Zr6N in C2/m, #12, carbon atom occupying a nitrogen lattice site (C_N), 1 in 4 by PBEsol -> density of states within about 0.4 eV of the Fermi energy 0.957 states/eV per atom
vanadium(IV) oxide(R) by LDA -> density of states within about 0.4 eV of the Fermi energy 0.658 states/eV per atom, spin polarisation in the vicinity of the Fermi level 50.21 %, largest on-site spin moment 0.733 Bohr magnetons
Au2RhY in I-4m2, #119, neutral xenon interstitial defect (Xe_i), 32-atom cell by TASK (remark: doubtful: a label or description may not fit the structure that was computed) -> density of states within about 0.4 eV of the Fermi energy 0.340 states/eV per atom
TaVCSi in P-3m1, #164 by rMS-RPBEl -> density of states within about 0.4 eV of the Fermi energy 0.427 states/eV per atom
La2Pt6Pd2P in Cm by r²SCAN -> density of states within about 0.4 eV of the Fermi energy 0.433 states/eV per atom
RuMgAs in Pnma, #62, neutral magnesium on the ruthenium site (Mg_Ru), 24-atom cell by PBEsol -> density of states within about 0.4 eV of the Fermi energy 0.416 states/eV per atom
Ta4N5 in I4/m, #87 by HSE06 -> density of states within about 0.4 eV of the Fermi energy 0.149 states/eV per atom
Heusler TiCo2Al in Fm-3m, Ta substituting for Co, 1 in 16 by PBEsol -> density of states within about 0.4 eV of the Fermi energy 0.694 states/eV per atom, spin polarisation in the vicinity of the Fermi level 14.08 %, net μ_spin per cell 4.101 Bohr magnetons, largest on-site spin moment 0.536 Bohr magnetons